Crystal & Space group & Case & Theory & Remark & Binding energy to the dislocation (positive = attractive) at a Fermi level 0.23 eV above the VBM [eV] & Binding energy to the dislocation (positive = attractive) at a Fermi level 0.73 eV above the VBM [eV] \\
\hline
Si & Fd-3m & interstitial O at the perfect 60° dislocation, Burgers vector 1/2⟨110⟩, line along ⟨110⟩, glide plane (111), core structure: glide set, with a 5/7 ring and its core atoms paired along the line, one defect per 15.4 Å of line & HSE06 on r²SCAN geometries & the same calculation in r2SCAN missed its lab check & 1.46 & 1.46 \\